First-principles data

DD-PBE0 on HSE06 geometries gives N on O's site next to interstitial H in hexagonal La2O3 in P-3m1 (charge -1, spin 1/2, on the O site with 6 La at a mean 2.73 Å, about C3v symmetry) (remark: this charge is never the stable one) a combined contribution of all hydrogen atoms to the net spin magnetisation of 0.19 electrons, a combined contribution of all lanthanum atoms to the net spin magnetisation of 0.41 electrons, a combined contribution of all nitrogen atoms to the net spin magnetisation of 0.05 electrons and a combined contribution of all oxygen atoms to the net spin magnetisation of 0.35 electrons.

r2SCAN+rVV10 gives the reaction Al* + PEt3(g) → Al(PEt3)* at a top Al atom (originally bonded to 5 F) on α-AlF3(01-12) at its fivefold site (1.92 nm² cell) (remark: not checked against measurements) a reaction energy ΔE for taking up the ligand of -2.08 eV.

binary-encounter-Bethe (BEB) theory on G0W0 levels//ωB97X-D3(BJ) predicts that gaseous styrene (remark: not checked against measurements) has an electron energy at which the ionization cross section peaks of 72 eV.

r2SCAN+rVV10 on rev-vdW-DF2 geometries gives an ordered monolayer of the phosphonic acid C10H6F17O3P (R-PO(OH)2 → RPO3H* + H*, R = 1H,1H,2H,2H-perfluorodecyl, H* on a surface anion) on bare monoclinic ZrO2(001) (1.86 molecules per nm², 1 per cell) (remark: not checked against measurements; the surface may rebuild to a lower form; protons moved, so the layer isn't quite the equation's product; includes a rearrangement of the surface; the reference surface relaxed to a lower form) an average reaction energy per adsorbate (uncoated surface and gas as reference, negative = favourable) of -5.19 eV.

HSE06 on r2SCAN geometries gives an O atom (bonded to 2 In and 2 Zn; 3.41 Å from the defect) at an O vacancy holding one H (charge -1; as H on metal; the missing O was bonded to 1 In and 3 Zn; nearest metals Zn at 1.3 Å, In at 2.0 Å, Zn at 2.1 Å, Zn at 2.3 Å and Zn at 3.1 Å) in amorphous indium-zinc oxide (1:3 In:Zn) (remark: such values missed their lab check; a learned potential made the glass; it may ionize in a larger cell; metals trap two of the electrons, and in HSE06 such forms are almost never as stable as charge +1) a ¹⁷O quadrupolar coupling constant C_Q of -1.87 MHz.

HSE06 gives the Mn_Ga-Cd_Ga complex in wurtzite gallium mononitride in P63mc, no. 186 (q = 0, S = 3/2, approximate Cs symmetry) a combined contribution of all cadmium atoms to the net spin magnetisation of 0.00 electrons, a combined contribution of all gallium atoms to the net spin magnetisation of 0.10 electrons, a combined contribution of all manganese atoms to the net spin magnetisation of 3.08 electrons and a combined contribution of all nitrogen atoms to the net spin magnetisation of -0.18 electrons.

G0W0@ωB97X-D3(BJ)//ωB97X-D3(BJ) gives gaseous MoF3(NH2) (name: amidotrifluoromolybdenum) (remark: not checked against measurements) an electron binding energy of occupied level 7, numbered downward from the highest with degenerate levels taken together of 14.8 eV, an electron binding energy of occupied level 8, numbered downward from the highest with degenerate levels taken together of 15.3 eV, an electron binding energy of occupied level 9, numbered downward from the highest with degenerate levels taken together of 15.8 eV, an electron binding energy of occupied level 10, numbered downward from the highest with degenerate levels taken together of 15.9 eV, an electron binding energy of occupied level 11, numbered downward from the highest with degenerate levels taken together of 16.2 eV and an electron binding energy of occupied level 12, numbered downward from the highest with degenerate levels taken together of 17.8 eV.

harmonic transition-state theory on rev-vdW-DF2 predicts that the reaction Al(dmap)(CH3)2* → Al(CH3)2* + dmap* on Al/Cu-terminated η2-CuAl(001) (axes b < c < a) (dmap: 1-dimethylamino-2-propoxide) (remark: this method missed its lab check on barriers; the barrier may be too low, as DFT didn't follow the whole path) has a log₁₀ of the forward rate constant k_f (s⁻¹) at 200 °C of 2.4, a log₁₀ of the forward rate constant k_f (s⁻¹) at 300 °C of 4.3, a log₁₀ of the forward rate constant k_f (s⁻¹) at 400 °C of 5.6, a log10 of the reverse rate constant in s⁻¹ at 300 °C, per site at unit coverages of 5.8 and a reactive sticking coefficient at 300 °C (log10) of 0.0.

r2SCAN+rVV10 gives one Br atom on free-standing graphene with a divacancy whose 4 rim atoms are replaced by N and O in turn (at the transition state for passing through) (remark: bonds of the sheet break open) a max. harmonic vib. freq. of the guest (frozen host) of 292 1/cm and a 2nd highest harmonic wavenumber of the guest with the sheet frozen of 227 1/cm.

r2SCAN+rVV10 gives a bilayer of GaSe-type GaInSe2 (Se-In-Ga-Se from the bottom) on SnSe2 in AbC AccA stacking (atomic planes listed from the bottom, A/B/C for anions, layers strained to share one in-plane unit cell) (remark: not checked against measurements) a valence-band maximum (VBM) energy referenced to the upper vacuum level, at a fraction 0.25 of the path from Γ to K of -5.917 eV, a VBM weight on layer 1 from the bottom of 23 %, a VBM weight on layer 2 from the bottom of 77 %, an E_CBM at M w.r.t. the vacuum above the top surface of -4.951 eV, a layer-resolved CBM weight (layer 1, numbered bottom to top) of 97 % and a layer-resolved CBM weight (layer 2, numbered bottom to top) of 3 %.

HSE06 on r2SCAN geometries predicts that α-Ga2O3 (R-3c) with Hf/(Hf+Ga) = 6.25% (2.6×10²¹ cm⁻³) (periodic neutral impurities, r2SCAN lattice of the undoped host, spin-orbit coupling neglected) (remark: this method missed its lab check) has a calculated ΔE_g on doping (host-like band edges) of 0.022 eV.

HSE06 on r2SCAN geometries gives silicon-doped cubic BN (space group F-43m), 1.56% N-site substitution, 1.3×10²¹ cm⁻³ (non-SOC calculation, ordered array of charge-neutral dopants, undoped r2SCAN cell parameters, dopant point group 3m) (remark: not checked against measurements; another form is close in energy, and other methods may prefer it) a calculated Si p in-gap level position (majority spin, mean) relative to the valence band maximum of 1.69 eV, a calculated lower band edge of the majority-spin Si p defect band within the gap, above E_V of 1.53 eV, a calculated upper edge of the majority-spin Si p in-gap level relative to the VBM of 1.83 eV, an in-gap Si p-level filling (majority spin) of 100 % and a Si-projected weight of the majority-spin Si p level within the bandgap of 26 %.